First-principles data

WNbMo$_6$ (Amm2) was studied in r2SCAN, where its density of states N(E) averaged over approximately E$_F$ ± 0.2 eV equals 0.532 states/eV per atom. Within PBEsol, Cu$_2$HgSnSe$_2$Te$_2$ (Fmm2) (uniaxial [010] strain of +1%, laterally clamped) is found to have a density of states N(E) averaged over approximately E$_F$ ± 0.2 eV of 0.115 states/eV per atom, a strain energy E$_s$ of 0.731 meV atom⁻¹ and a uniaxial stress (tension positive) of 0.840 GPa.